Computed values

With HSE06, we obtain for the Nb-W-Ru-Rh compound NbWRu2Rh2 in Imm2 a formation energy of 0.10 eV/atom.
Calculations on K2MnCl4Br2 in I4/mmm with WC (remark: doubtful: it includes the strain energy of another functional's geometry) yield a formation energy of -1.50 eV/atom.
With PBEsol+D3(BJ), we obtain for InAlAsSb in Pmmn (remark: doubtful: it includes the strain energy of another functional's geometry) a formation energy of 0.00 eV/atom.
Calculations on tetragonal WCu<sub>8</sub> in I4/mmm, tetragonal with PBEsol yield a formation energy of 0.20 eV/atom.
With PBEsol, we obtain for rhombohedral NbSn<sub>3</sub>S<sub>7</sub>Se in R3m, rhombohedral a formation energy of -0.52 eV/atom.
With r²SCAN, we obtain for orthorhombic Al<sub>2</sub>In<sub>2</sub>SbTe<sub>3</sub> in Imm2, orthorhombic (remark: doubtful: it includes the strain energy of another functional's geometry) a formation energy of -0.23 eV/atom.
Calculations on trigonal Be<sub>3</sub>Zn<sub>3</sub>S<sub>4</sub>Te<sub>2</sub> in P3m1, trigonal with HSE06 yield a formation energy of -0.79 eV/atom.
With RPA@r2SCAN, we obtain for trigonal ordered Ga<sub>0.5</sub>Al<sub>0.5</sub>As in P3m1, trigonal a formation energy of -0.54 eV/atom.
Calculations on trigonal IrAgCu<sub>2</sub>Co<sub>4</sub> in P3m1, trigonal with MACE-MPA-0 (machine-learned potential) yield a formation energy of 0.34 eV/atom.
Calculations on orthorhombic HgZn<sub>2</sub>SeTe<sub>2</sub> in C222, orthorhombic with r2SCAN-L (remark: doubtful: it includes the strain energy of another functional's geometry) yield a formation energy of -0.32 eV/atom.
With r²SCAN, we obtain for the platinum cobalt nickel silicide PtCoNiSi6 in Imm2 a formation energy of -0.42 eV/atom.
Calculations on orthorhombic CsInTe in Cmcm, orthorhombic with optB88-vdW (remark: doubtful: it includes the strain energy of another functional's geometry) yield a formation energy of -0.74 eV/atom.